DFT results

Q: What does r2SCAN give for Ba2Pd7 [#166]?
A: The shear modulus is 34 GPa and the E-modulus is 91 GPa.